At the DFT (PBEsol) level, stannic oxide (SnO2) [P63/mmc, no. 194] (remark: doubtful) shows a hole mass (harmonic mean over directions) of 3.418 m_e.
At the DFT (PBEsol) level, Al2As4GaIn2Sb [Imm2, no. 44] shows a hole mass (harmonic mean over directions) of 0.089 m_e and an energy of mixing from In2Ga3As4Sb and In2Al3As4Sb in the Imm2 structure of -4.23 meV/atom.
According to BLYP+D3, BiSbSe3 [Cm] has a hole mass (harmonic mean over directions) of 0.718 m_e.
At the DFT-LDA level, BiBrClO8Sb4Y [I4mm, no. 107] shows a hole mass (harmonic mean over directions) of 1.092 m_e and an energy of mixing from Bi2Sb4O8BrCl and Y2Sb4O8BrCl in the I4/mmm structure of 1.529 meV/atom.
At the SOGGA11 level, Zn2SnSe4 [P-42m] shows a hole mass (harmonic mean over directions) of 0.613 m_e and a median energy of the optical transitions of 5.114 eV.
At the DFT (r2SCAN) level, Al2CaSe2Te2 [Cccm, no. 66] shows a hole mass (harmonic mean over directions) of 0.539 m_e.
According to rVV10, Ga4SSe3 [C2/m, no. 12] has a hole mass (harmonic mean over directions) of 0.177 m_e, a shear modulus (Hill average) of 17.54 GPa, a Young's modulus (Hill average) of 44.49 GPa and a Poisson's ratio (Hill average) of 0.268.
According to DFT (PBEsol), Ba2Li2S5Zr [C2/m, no. 12] has a hole mass (harmonic mean over directions) of 0.609 m_e, a shear modulus (Hill average) of 26.38 GPa, a Young's modulus (Hill average) of 66.32 GPa, a Poisson's ratio (Hill average) of 0.257 and a longitudinal speed of sound in a polycrystal of 4.500 km/s.